First-principles data

r2SCAN+rVV10 predicts that the Fm-3m Pt(111)/C2/c Cu6Sn5(100) interface has a work of separation of 3.15 J m⁻², a shortest film–substrate distance of 2.53 Å and a contact potential difference of 1.22 eV.